Calculated properties

Formula	Case	Theory	Remark	Initial-state contribution to the Hf 4f core-level shift relative to the same atom without the defect [eV]
amorphous SiO₂ with a monoclinic HfO₂(001) overlayer	Hf atom (bonded to 6 O at 2.05 to 2.25 Å; 2.2 Å from the defect's centre; 4.1 Å into the monoclinic HfO2 from the interface) at an O vacancy (charge +1; spin moment 1 μB; 5.9 Å into the monoclinic HfO2 from the interface) in a stack	PBEsol ΔSCF on HSE06 geometries	atoms' shifts narrowly missed their lab check; one small model of the interface; the frozen core made Hf's shifts 21% too large in test molecules	0.15